When Ba2Sr2Sn15 (space group No. 166) is calculated with r2SCAN, the DOS at the Fermi level (SOC included) is 0.55 per eV per atom.